Calculated properties

Experiment gives SnO2 (P42/mnm) an electron mass of 0.3 m_e (density-of-states). RPBE gives SnO2 (P6222) an average electron effective mass of 0.36 mₑ.
GW (G0W0 from PBE) gives Rb2ClBr (P4/mmm) (+1.5% biaxial strain in the (001) plane) a computed minimum vertical band gap of 6.514 eV.